DFT results

r2SCAN meta-GGA gives tetragonal Ta7Pt [No. 139] (under uniaxial strain of -1.5% in the [100] direction) a DOS within ~0.2 eV of EF of 0.672 states/eV per atom, an E_strain of 2.773 meV per atom and a longitudinal stress in uniaxial tension (+) or compression (−) of -3.245 GPa.